Compound; Space group; Theory; Magnetic moment per atom [μB per atom]
CsAlTiO4; R-3m, rhombohedral; r²SCAN+U; 0.00
MgNiO3; P6322; r²SCAN+U; 0.00
NaBiO2; C2/c, monoclinic; HSE; 0.00
WReB4; P-6m2, hexagonal; GGA-PBE; 0.00